Calculated properties

Within GGA-PBEsol, Cs2AgAs (Cmcm, no. 63) is found to have an incompressibility of 18 GPa. Within r2SCAN meta-GGA, the monoclinic La2CoMnO6(010) surface (5.4 Å film) is found to have a net magnetization of 0.60 Bohr magnetons per atom. Within vdW-DF-C09, the Ca2Ti3O8(110) surface (C2/m, no. 12) (15.7 Å film) is found to have a valence band maximum below the vacuum level of 5.95 eV. Within MEAM (force field), the Ag5Cu4(010) surface (Fmmm, no. 69) (4.0 Å film) is found to have a surface energy σ of 1.07 J/m^2. Within PET-OMAD-S (machine-learned potential), the Pd4AuSn(100) surface (C2/m, no. 12) (12.5 Å film) is found to have a surface energy σ of 1.59 J/m^2. Within HSE06 hybrid DFT, the CsO3Br(11-20) surface (R3m, no. 160) (6.4 Å film) is found to have a surface energy σ of 0.13 J/m^2. A neutral native vanadium interstitial in W3VS5Se3 (P3m1, no. 156) (36-atom cell) was studied in BEEF-vdW, where its electronic DOS in a window of about ±0.4 eV centered on the Fermi energy equals 0.299 states/eV per atom, its spin polarisation of the electronic states near the Fermi level equals 7.03 %, its total spin magnetic moment of the cell equals 1.805 μB and its largest local spin magnetic moment μ_spin equals 1.876 μB. An ultrathin sheet of ScI3 (R-3, no. 148) (2 layers) was studied in HSE06+D3, where its valence band maximum below the vacuum level equals 6.90 eV. An ultrathin sheet of ZrTi2Sn2Se10 was studied in DFT-LDA, where its valence band maximum below the vacuum level equals 5.84 eV. The point defect V_Ge^{0} (site 4 of 4) in Ge3Si2 (I-4m2, no. 119) (30-atom cell, Ge-rich) was studied in HSE06 hybrid DFT (remark: doubtful: it includes the strain energy of another functional's geometry), where its E_form equals 4.28 eV. Within HSE06 hybrid DFT, the V4Pd(100) surface (Fmmm, no. 69) (10.7 Å film) is found to have an electron work function of 3.87 eV. Within GAM, Ti4IrAu (P4/mmm, no. 123) is found to have a calculated VBM–CBM gap of 0.00 eV.